clean (001) face of HfO$_{2}$ in the monoclinic phase, surface Hf atom (bonded to 5 O, and to S of the adsorbate; 0.8 Å below the adsorbate-free surface's top heavy atom) beside intact adsorbed EtSH, coverage 0.95 per nm² by r2SCAN ΔSCF on r2SCAN+rVV10 geometries (remark: its lab check passed, but had no case like this; the surface is metastable, as it has a lower form; its calibration, in a metal, may not carry over; at best metastable, as a reacted form is lower; less sure for a transition metal in a compound) -> core-level Hf 4f7/2 binding energy (from the vacuum level of the adsorbate-free surface, calibrated to one measured line) 22.05 eV
a-SiO$_{2}$ with CH$_{3}$ bonded to surface Si at 4.1 groups/nm², Hf atom (in Cl3Hf; bonded to 3 Cl, and to O of the surface) of reacted HfCl4 (split into Cl3Hf (on O) and Cl (on Si)), coverage 0.69 per nm² by HSE06 ΔSCF on r2SCAN+rVV10 geometries (remark: its lab check passed, but had no case like this; one small patch, and a learned potential made the glass; its calibration, in a metal, may not carry over; other products may be lower; less sure for a transition metal in a compound) -> core-level Hf 4f7/2 binding energy (from the vacuum level of the adsorbate-free surface, calibrated to one measured line) 22.77 eV